| Compound | Space group | Functional | Remark | Energy of formation [eV per atom] |
|---|---|---|---|---|
| Zr2VRh | P4/mmm | rSCAN | doubtful: it includes the strain energy of another functional's geometry | -0.37 |
| Ti2PtPdCu2Al2 | P-4m2 | SevenNet-0 (machine-learned potential) | doubtful: it relaxed to a cell whose proportions differ from the given one's by over 8% | -0.65 |
| Mg2HfZrAu4 | P4/mmm | SCAN+rVV10 | doubtful: it includes the strain energy of another functional's geometry | -0.81 |
| Nb3SnS7Se | P3m1 | BEEF-vdW | - | -0.80 |